Computed values

Within transition-state theory on HSE06-D3(BJ)//r2SCAN+rVV10, the reaction O-H* + SiMe2(nBu)(NMe2) → O-SiMe2(nBu)* + HNMe2 (SiMe2(nBu)(NMe2) = butyl(dimethylamino)dimethylsilane) on non-crystalline HfO₂ with 6.7 surface OH groups per square nanometer (surface cell area 1.19 nm², p = 10 Pa) (remark: not checked against measurements; one patch of a glass that a learned potential made) is found to have an E_A (Arrhenius) for volatile product desorption at 250 °C of 0.84 eV and a log10 of the desorption rate constant of the gaseous product in s⁻¹ at 250 °C of 8.4.
The reaction O-H* + Hf(NEtMe)4 → O-Hf(NEtMe)3* + HNEtMe (Hf(NEtMe)4 = tetrakis(ethylmethylamido)hafnium) on methylated amorphous SiO2 (a model of SiOCH), with 2.8 Si-CH3 and 1.4 OH per nm² (1.45 nm² cell, gas at 10 Pa) was studied in transition-state theory on HSE06-D3(BJ)//r2SCAN+rVV10 (remark: not checked against measurements; an upper limit; one patch of a glass that a learned potential made; the slab may have a lower form), where its E_A (Arrhenius) for volatile product desorption at 250 °C equals 0.88 eV and its log10 of the desorption rate constant of the gaseous product in s⁻¹ at 250 °C equals 9.0.
The reaction NH2* + MeSH → SMe* + NH3 (MeSH = methanethiol) on amorphous Si₃N₄ with surface densities of 4.3 NH₂ and 4.3 NH per nm² (surface cell area 1.16 nm², p = 10 Pa) was studied in transition-state theory on HSE06-D3(BJ)//r2SCAN+rVV10 (remark: not checked against measurements; its edge-sharing tetrahedra may be unusually reactive; one patch of a glass that a learned potential made; the slab has a lower form), where its E_A (Arrhenius) for volatile product desorption at 250 °C equals 0.47 eV and its log10 of the desorption rate constant of the gaseous product in s⁻¹ at 250 °C equals 10.1.
Within transition-state theory on ωB97M-V//r2SCAN+rVV10, the reaction Ru(dmbd)(CO)3 → Ru(dmbd)(CO)2* + CO (Ru(dmbd)(CO)3 = tricarbonyl(2,3-dimethylbutadiene)ruthenium) on non-crystalline Ta₂O₅ with 4.7 surface OH groups per square nanometer (surface cell area 1.27 nm², p = 10 Pa) (remark: not checked against measurements; one patch of a glass that a learned potential made; other bonds change too; the slab has a lower form) is found to have an E_A (Arrhenius) for volatile product desorption at 250 °C of 0.19 eV and a log10 of the desorption rate constant of the gaseous product in s⁻¹ at 250 °C of 12.3.
The reaction MoO2Cl* + H2 → MoHO2* + HCl on amorphous WO3 with 4.1 OH per nm² (a model of tungsten's native oxide), carrying the product of O-H* + MoO2Cl2 → O-MoO2Cl* + HCl (surface cell area 1.46 nm², p = 10 Pa) was studied in transition-state theory on rev-vdW-DF2//r2SCAN+rVV10 (remark: not checked against measurements; one patch of a glass that a learned potential made; the precursor's own reaction is doubtful), where its E_A (Arrhenius) for volatile product desorption at 250 °C equals 0.18 eV and its log10 of the desorption rate constant of the gaseous product in s⁻¹ at 250 °C equals 12.8.
Within transition-state theory on optB88-vdW//r2SCAN+rVV10, the reaction [CH3O]* + Ru(PhEt)(Et-chd) → [CH3O]Ru(PhEt)* + Et-chd (Ru(PhEt)(Et-chd) = (1-ethyl-1,4-cyclohexadiene)(ethylbenzene)ruthenium) at a full inhibitor layer of trimethoxy(propyl)silane (bound by Si(nPr)(OMe)3 → SiC5H13O2* + CH3O*; 1.7 per nm²) on TiN (100), bare (surface cell area 1.78 nm², p = 10 Pa) (remark: not checked against measurements; a spectator ligand has slipped on or left its metal; the separated products may be too high; with estimated vibrations) is found to have an E_A (Arrhenius) for volatile product desorption at 250 °C of 0.96 eV and a log10 of the desorption rate constant of the gaseous product in s⁻¹ at 250 °C of 5.2.
Within transition-state theory on optB88-vdW//r2SCAN+rVV10, the reaction O-H* + MoCl5 → O-MoCl4* + HCl at a full inhibitor layer of (dimethylamino)trimethylsilane (bound by SiMe3(NMe2) + H* → SiC3H9* + C2H7N; 2.5 per nm²), less one molecule per cell, on amorphous Si₂N₂O surface model with NH₂, OH and NH groups at respective areal densities of 1.7, 3.4 and 3.4 nm⁻² (surface cell area 1.18 nm², p = 10 Pa) (remark: not checked against measurements; its edge-sharing tetrahedra may be unusually reactive; one patch of a glass that a learned potential made; the slab has a lower form; with estimated vibrations) is found to have an E_A (Arrhenius) for volatile product desorption at 400 °C of 0.35 eV and a log10 of the desorption rate constant of the gaseous product in s⁻¹ at 400 °C of 10.2.
The reaction O-H* + MoO2Cl2 → O-MoO2Cl* + HCl on hydroxylated (1̄11) surface of monoclinic ZrO₂, with 4.5 bridging OH groups per nm² (surface cell area 1.33 nm², p = 10 Pa) was studied in transition-state theory on r2SCAN+rVV10 (remark: not checked against measurements), where its E_A (Arrhenius) for volatile product desorption at 250 °C equals 0.62 eV, its log10 of the attempt frequency for desorption of the volatile product in s⁻¹ at 250 °C equals 15.4 and its log10 of the desorption rate constant of the gaseous product in s⁻¹ at 250 °C equals 9.4.
The reaction [C6H5S]* + MoO2Cl2 → Cl* + [C6H5S]MoO2Cl at a full inhibitor layer of benzenethiol (bound by PhSH + OH* → C6H5S* + H2O; 2.7 per nm²), less one molecule per cell, on non-crystalline Al₂O₃ with 7.2 surface OH groups per square nanometer (surface cell area 1.11 nm², p = 10 Pa) was studied in transition-state theory on HSE06-D3(BJ)//r2SCAN+rVV10 (remark: not checked against measurements; one patch of a glass that a learned potential made; the slab has a lower form; with estimated vibrations), where its E_A (Arrhenius) for volatile product desorption at 400 °C equals 0.88 eV and its log10 of the desorption rate constant of the gaseous product in s⁻¹ at 400 °C equals 11.7.